{"formula": "fcc Cu Σ5(310)[001] STGB (Cl on a host site at the boundary)", "case": "Cl boundary coverage Γ = 1/(0.20 nm²), extension normal to the boundary at 0 K with the in-plane lattice clamped, bicrystal with 40 sites, least width 3.6 Å and 12 Å between adjacent boundaries, its length with clean boundaries defining zero strain", "xc": "r²SCAN", "distance between the Cu-Cu neighbours that the load stretches most (at 0% strain) [Å]": 2.66, "radius of the largest void, to the nearest nucleus (at 0% strain) [Å]": 1.9}